Crystal; Case; Method; Minimum adsorbate–surface O–Ru distance [Å]; Internal C-H bond length of the adsorbate [Å]; Internal C-O bond length of the adsorbate [Å]
adsorbed CH3O on Ru(0001) bearing 1.3 preadsorbed 1,5-cyclooctadiene (cod) molecules per nm²; 1.59 nm² cell, cod: 1,5-cyclooctadiene; rev-vdW-DF2; 2.15; 1.10; 1.43